Computed values

HSE06 on r2SCAN geometries run on amorphous oxide of In and Zn in the atomic ratio 1:5, Zn atom (bonded to 4 O at 1.95 to 1.98 Å), pristine, quenched model 6 (remark: such values missed their lab check; a learned potential made the glass) finished: quadrupole coupling C_Q of ⁶⁷Zn = 8.3 MHz
r²SCAN run on amorphous Ga-Zn oxide (Ga:Zn = 1:5), Zn atom (bonded to 4 O; 3.19 Å from the defect) at interstitial H (charge -1; as a hydroxyl; nearest metals Zn at 2.5 Å, Zn at 2.5 Å, Zn at 2.8 Å, Zn at 2.9 Å and Ga at 3.0 Å) (remark: such values missed their lab check; a learned potential made the glass; metals trap two of the electrons, and in HSE06 such forms are almost never as stable as charge +1; includes a lasting rearrangement of the glass) finished: quadrupole coupling C_Q of ⁶⁷Zn = 5.7 MHz, field-gradient asymmetry η = 0.48
HSE06 on r2SCAN geometries run on amorphous oxide of Ga and Zn in the atomic ratio 2:1, Zn atom (bonded to 3 O and 1 H; to 4 O without the defect; 1.97 Å from the defect) at an O vacancy holding two H (charge 0; as two H on metals; the missing O was bonded to 2 Ga and 1 Zn; nearest metals Ga at 2.0 Å, Zn at 2.0 Å, Ga at 2.3 Å, Ga at 3.2 Å and Ga at 3.2 Å) (remark: such values missed their lab check; a learned potential made the glass) finished: quadrupole coupling C_Q of ⁶⁷Zn = 36.0 MHz
r²SCAN run on amorphous oxide of In and Zn in the atomic ratio 1:2, Zn atom (bonded to 4 O; 3.78 Å from the defect) at an O vacancy (charge 0; the missing O was bonded to 2 In and 2 Zn; nearest metals In at 1.7 Å, Zn at 2.1 Å, Zn at 2.4 Å, In at 2.6 Å and Zn at 3.2 Å) (remark: such values missed their lab check; a learned potential made the glass; it may ionize in a larger cell; the sign means little, as η is near 1) finished: quadrupole coupling C_Q of ⁶⁷Zn = 11.9 MHz, field-gradient asymmetry η = 0.91
HSE06 on r2SCAN geometries run on amorphous oxide of Ga and Zn in the atomic ratio 1:2, Zn atom (bonded to 4 O; 3.51 Å from the defect) at an O vacancy holding one H (charge +1; as H on metal; the missing O was bonded to 1 Ga and 3 Zn; nearest metals Zn at 1.8 Å, Zn at 1.9 Å, Zn at 2.8 Å, Ga at 3.0 Å and Zn at 3.2 Å) (remark: such values missed their lab check; a learned potential made the glass; includes a lasting rearrangement of the glass) finished: quadrupole coupling C_Q of ⁶⁷Zn = -41.6 MHz
HSE06 on r2SCAN geometries run on amorphous oxide of In and Zn in the atomic ratio 1:3, Zn atom (bonded to 3 O; 3.94 Å from the defect) at an O vacancy holding one H (charge +1; as H on metal; the missing O was bonded to 1 In and 3 Zn; nearest metals Zn at 1.8 Å, In at 2.1 Å, Zn at 2.5 Å, Zn at 2.6 Å and Zn at 2.9 Å) (remark: such values missed their lab check; a learned potential made the glass) finished: quadrupole coupling C_Q of ⁶⁷Zn = 48.7 MHz
r²SCAN run on amorphous oxide of Ga and Zn in the atomic ratio 1:1, Zn atom (bonded to 4 O; 3.98 Å from the defect) at interstitial H (charge -1; as H on metal; nearest metals Zn at 1.6 Å, Zn at 1.7 Å, Ga at 2.8 Å, Ga at 3.3 Å and Zn at 3.4 Å) (remark: such values missed their lab check; a learned potential made the glass; usually not the lowest form at this charge; includes a lasting rearrangement of the glass) finished: quadrupole coupling C_Q of ⁶⁷Zn = 14.7 MHz, field-gradient asymmetry η = 0.31
HSE06 on r2SCAN geometries run on non-crystalline In–Ga–Zn oxide with [In]:[Ga]:[Zn] = 2:1:3, Zn atom (bonded to 4 O; 2.31 Å from the defect) at interstitial H (charge -1; as a hydroxyl; nearest metals Zn at 2.3 Å, Zn at 2.3 Å, Zn at 2.5 Å, Zn at 2.6 Å and Zn at 2.8 Å) (remark: such values missed their lab check; a learned potential made the glass; metals trap two of the electrons, and in HSE06 such forms are almost never as stable as charge +1; includes a lasting rearrangement of the glass) finished: quadrupole coupling C_Q of ⁶⁷Zn = -23.3 MHz